Mn₂CoSn₃ (Cmmm) / r2SCAN / Fermi-level density of states g(E_F) in the presence of SOC 0.57 per eV per atom
Na₃AlSb₂ (Ibam) / r2SCAN / r2SCAN-calculated gap in the absence of spin-orbit effects 1.02 eV
Ti₂RhCu₃ (Fddd) / r2SCAN / ρλ product along the least favorable axis 24.4 ×10⁻¹⁶ Ω m² / spin polarization of the current 5 %
TlSr₂ScBr₈ (P2/m) / r2SCAN+rVV10 / calculated minimum direct band gap with spin-orbit coupling 2.55 eV